Simulation summary

Compound  Space group  System  Theory  Remark  Result  measured
AuAsO3  C2/m  neutral vacant O site (2-fold site), 30-atom supercell, referenced to the pure elements  DFT-PBEsol  -  formation energy E_f 2.83 eV  -
palladium platinum antimonide PdPt2Sb2  R-3m  (11-20) surface plane, 8.0 Å thick layer  SG4  -  calculated band gap Eg 0.00 eV  -
CaPtCuGa2  I-4m2  neutral Ga-on-Cu antisite, 25-atom cell  hybrid DFT (HSE06)  -  average DOS within approximately ±0.4 eV of the Fermi level 0.374 states/eV per atom  -
scandium aluminum indium nitride Sc2AlInN4  Pm  -  hybrid DFT (HSE06)  -  calculated band gap Eg 3.53 eV  -
vanadium nickel silicide VNi14Si  P4/mmm  neutral vacant Ni site (site 2 of 5), 32-atom supercell, referenced to the pure elements  DFT-PBEsol  -  formation energy E_f 1.39 eV  -
magnesium cadmium zinc oxide Mg3CdZn3O7  Cm  neutral vacant Zn site (site 1 of 3), 28 atoms per supercell  HISS  -  calculated ε(lowest unoccupied) − ε(highest occupied) 1.451 eV; net μ_spin per cell 2 μ_B; largest atomic spin magnetic moment 0.785 μ_B  -
Pt5Se3S  P1  -  DFT-PBEsol  -  heat of formation -0.34 eV/atom  -
intermetallic HfZrAl4  F-43m  -  DFT (LDA)  -  average DOS within approximately ±0.4 eV of the Fermi level 0.383 states/eV per atom  -
titanium vanadium sulfide TiVS3  P21/m  Sb dopant on a S site (4-fold site), 1 out of 18  PET-OMat-S (machine-learned potential)  -  substitutional energy 2.34 eV  -
vanadium molybdenum telluride V2MoTe6  C2/m  isolated sheet, number of layers: 2  HSEsol  -  calculated band gap Eg 0.00 eV  -
cesium hydride  P63/mmc  -  DFT-PBEsol  -  calculated maximum gap around the Fermi energy 1.882 eV; calculated ε(lowest unoccupied) − ε(highest occupied) 1.882 eV  CsH (Fm-3m): band gap = 4.4 eV (at zero pressure)
infinite-layer SrCuO2  P4/mmm  Ge substituting for Cu, 1 in 8  PET-OMAD-S (machine-learned potential)  -  substitutional energy -1.33 eV  -
Mg2SeI2  R-3m  -  MACE-MPA-0+D3(BJ) (machine-learned potential)  -  heat of formation -1.35 eV/atom  -
yttrium indium nitride Y2InN  Cmcm  (110) surface plane, 10.3 Å thick layer  DFT-PBEsol  -  average DOS within approximately ±0.2 eV of the Fermi level 0.630 states/eV per atom  -
BaScSi  P4/nmm  -  r²SCAN-L  doubtful: it includes the strain energy of another functional's geometry  heat of formation -0.52 eV/atom  -
intermetallic Ta2Nb2Ir5  Immm  -  DFT-PBEsol  -  atomic volume 15.6 Å3/atom  -
intermetallic Ag6InAl  P4/mmm  neutral vacant Al site, 32 atoms per supercell  r²SCAN+rVV10+SOC  -  average DOS within approximately ±0.4 eV of the Fermi level 0.298 states/eV per atom  -
intermetallic Ti2TaW2Mo4  C2/m  (100) surface plane, 12.7 Å thick layer  MACE-MPA-0 (machine-learned potential)  -  specific surface energy 3.03 J/m2  -
intermetallic TaPt4Zn3  P4/mmm  neutral vacant Pt site (next to 4 Pt, 4 Ta and 4 Zn), 32 atoms per supercell  OFR2  -  average DOS within approximately ±0.4 eV of the Fermi level 0.372 states/eV per atom  -
stannite Cu2HgSiTe4  -  -  hybrid DFT (HSE06)  -  a-axis length 6.151 Å; c lattice constant 11.92 Å; ρ_calc 6.378 g/cm³; mean distance to the closest neighbouring atom 2.591 Å; mean interatomic distance between tellurium and its 4 nearest neighbouring atoms 2.642 Å  a = 6.092, c = 11.831 Å (tetragonal), density = 6.5416 g/cm³ (tetragonal, calculated from X-ray cell)
Rb2CaZn2SeS3  Cm  -  SevenNet-0 (machine-learned potential)  -  heat of formation -1.25 eV/atom  -
β-selenium dioxide  -  Fe dopant on a Se site (site 1 of 2), Fe doping level: 6.25%  EV93  -  net μ_spin per cell 3.999 μ_B; largest atomic spin magnetic moment 3.047 μ_B  -
TaTiRu2Ni2Pt2  Cmmm  -  DFT (r2SCAN)  -  average DOS within approximately ±0.4 eV of the Fermi level 0.770 states/eV per atom; mixing enthalpy with respect to Pmmm TaRuNiPt and Pmmm TiRuNiPt -4.346 meV per atom  -
tantalum aluminum carbide Ta2AlC  R3m  -  SevenNet-l3i5 (machine-learned potential)  -  C44 65.86 GPa; isotropic Poisson ratio (VRH) 0.339; longitudinal sound velocity vl (polycrystalline) 4.798 km/s; shear sound speed (polycrystalline) 2.368 km/s; Debye temperature from elastic constants 324.1 K  Ta2AlC (211 MAX phase, P63/mmc): Poisson's ratio = 0.2, longitudinal speed of sound = 5350 m/s, or 5.35 km/s, transverse speed of sound = 3250 m/s, Debye temperature = 326 K (calorimetric)
Ni7Ge4  P-6m2  neutral Ni vacancy (site 1 of 4), 33-atom cell  DFT (LDA)  -  average DOS within approximately ±0.4 eV of the Fermi level 0.544 states/eV per atom  -
pyrite-type magnesium peroxide  -  Ta dopant on a Mg site, 1 out of 8  DFT (r2SCAN)  doubtful: two programs disagree under PBEsol  substitutional energy -1.66 eV  -
Sr8AsP5  I-4  Ca dopant on a Sr site (site 1 of 2), Ca doping level: 12.5%  DFT (r2SCAN)  -  a-axis length 9.244 Å; c lattice constant 9.212 Å; avg. dopant–NN distance (9 neighbors) 3.311 Å; relative variation of the volume per atom -1.983 %  -
Ba2PdCuN  P4/mmm  As substituting for N, 1 in 6  hybrid DFT (HSE06)  -  substitutional energy -0.43 eV  -
Bi2Te3-type indium(III) telluride  R-3m  Na dopant on an In site, 1 out of 14  rVV10  -  average DOS within approximately ±0.4 eV of the Fermi level 0.488 states/eV per atom  -
Sn3Se2S4  P-1  isolated sheet, 1L  rev-vdW-DF2  -  conduction band minimum below the vacuum level 5.43 eV  -
intermetallic Ti3MnCr4  Im-3m  -  optB88-vdW  doubtful: it includes the strain energy of another functional's geometry  heat of formation 0.06 eV/atom  -
KCuSi2  P4/mmm  -  PET-OMAD-S (machine-learned potential)  -  atomic volume 38.3 Å3/atom  -